Calculated properties

PBEsol run on SnGe4SSe4 (R3m), uniaxial [0001] strain of -1% (remark: doubtful: it relaxed to a cell whose proportions differ from the given one's by over 8%) finished: volume per atom = 22.2 Å³ per atom
HSE06 run on CsRb2Ir3S6 (Cm), +2% equibiaxial strain in (001) finished: volume per atom = 22.1 Å³ per atom